DFT results

Crystal; Space group; Functional; Remark; Result
Rb2SrAg2H6 (rubidium strontium silver hydride); R-3m, no. 166; HSE06; -; "theoretical smallest direct band-gap energy Eg,dir 3.21 eV; theoretical energy gap including spin-orbit interaction 2.79 eV"
Pd5Pt7 intermetallic; C2/m, no. 12; r2SCAN; -; "mean Bader effective charge QB of Pd 0.12 e; mean Bader effective charge QB of Pt -0.09 e"
BaGaF6; R-3m; r2SCAN; -; "mean Bader effective charge QB of Ba 1.78 e; mean Bader effective charge QB of Ga 2.20 e; mean Bader effective charge QB of F -0.66 e"
LaCo2Ga2; Fmmm; r2SCAN; -; "partial DOS of La 5d states at EF per eV and La atom 0.40; partial DOS of La 4f states at EF per eV and La atom 0.056; partial DOS of Co 3d states at EF per eV and Co atom 0.47; partial DOS of Ga 4s states at EF per eV and Ga atom 0.025; partial DOS of Ga 4p states at EF per eV and Ga atom 0.27"
Mn3Pt4Au intermetallic; Pmmm, no. 47; r2SCAN; -; "average QTAIM atomic volume of Mn 10.3 Å³; average QTAIM atomic volume of Pt 18.4 Å³; average QTAIM atomic volume of Au 16.8 Å³"
Mg5InBi4 intermetallic; C2/m, no. 12; r²SCAN+rVV10; -; "volume-normalised absorption cross-section of a small spherical particle in water over 400–700 nm 10 μm²/μm³; volume-normalised absorption cross-section of a small spherical particle in water over 700–1350 nm 2.6 μm²/μm³"
KTiIO6; P312, no. 149; r2SCAN; -; electronic band gap at the r2SCAN level without SOC 2.57 eV
Mg2InN (magnesium indium nitride); Cmcm, no. 63; r2SCAN; elastically unstable; "elastic constant C44 62.9 GPa; elastic constant C55 53.5 GPa; elastic constant C66 -0.9 GPa"